According to ωB97X-D3(BJ), the gas-phase addition MoO2(acac)2 + SiH4 → Mo(SiH3O)(acac)2(OH) (acac: acetylacetonate) has a d(H–Si) of the broken bond in the product of 4.85 angstrom, a MBO(H···Si) for the cleaved bond in the product of 0.00, a new H–O bond length in the product of 0.97 angstrom, a Mayer bond order of the new H-O bond in the product of 0.94, a new Si–O bond length in the product of 1.64 angstrom and a Mayer bond order of the new Si-O bond in the product of 1.11.